When In3ICl2 [#11] is calculated with r2SCAN+rVV10, the m_h* along the heaviest direction is 1.75 m_e, the energy separation to the next band at the valence band maximum is 1.00 eV, the minimum interband spacing to the next-higher band over near-edge electron states is 0.39 eV, the smallest separation ΔE_min to the next band for near-edge hole states is 0.74 eV and the mean effective mass m* of the heavier charge carrier is 0.34 m_e. We ran r2SCAN+rVV10 on In2TeSe2 [Cc] and found that its m_h* along the heaviest direction is 1.93 m_e, its energy separation to the next band at the valence band maximum is 0.09 eV, its minimum interband spacing to the next-higher band over near-edge electron states is 0.38 eV and its smallest separation ΔE_min to the next band for near-edge hole states is 0.02 eV. When Al2MgTe2S2 [#166] is calculated with DFT (r2SCAN), the m_h* along the heaviest direction is 6.75 m_e, the density of states effective mass of holes m_dh is 2.07 m_e, the energy separation to the next band at the valence band maximum is 0.00 eV, the smallest separation ΔE_min to the next band for near-edge hole states is 0.00 eV and the n-type N_v*K* is 10.8. We ran DFT (r2SCAN) on BiInO3 [Pnma] and found that its m_h* along the heaviest direction is 4.58 m_e, its energy separation to the next band at the valence band maximum is 0.35 eV, its minimum interband spacing to the next-higher band over near-edge electron states is 0.67 eV, its smallest separation ΔE_min to the next band for near-edge hole states is 0.00 eV, its energy separation between the CBM and the opposite-spin conduction band edge is 0.00 eV and its energy separation between the VBM and the opposite-spin valence band edge is 0.00 eV. When ordered BaHf0.5Ti0.5N2 [#99] is calculated with a calculation of effective masses (r2SCAN on HSE06's structure, without spin-orbit coupling), the m_h* along the heaviest direction is 10.99 m_e, the energy separation to the next band at the valence band maximum is 0.00 eV, the minimum interband spacing to the next-higher band over near-edge electron states is 0.48 eV and the smallest separation ΔE_min to the next band for near-edge hole states is 0.00 eV. We ran DFT (r2SCAN) on LiGaO2 [I41/amd] and found that its m_h* along the heaviest direction is 4.342 m_e and its energy separation to the next band at the valence band maximum is 0.03 eV. We ran DFT (r2SCAN) on Y2AgNaS4 [#74] and found that its m_h* along the heaviest direction is 1.01 m_e, its energy separation to the next band at the valence band maximum is 0.10 eV and its hole Fermi surface complexity factor is 3.1. We ran r2SCAN+rVV10 on In4Cd5Ag2Se12 [#82] and found that its m_h* along the heaviest direction is 2.43 m_e, its energy separation to the next band at the valence band maximum is 0.00 eV, its minimum interband spacing to the next-higher band over near-edge electron states is 1.30 eV, its smallest separation ΔE_min to the next band for near-edge hole states is 0.00 eV, its energy separation between the CBM and the opposite-spin conduction band edge is 0.00 eV and its energy separation between the VBM and the opposite-spin valence band edge is 0.00 eV.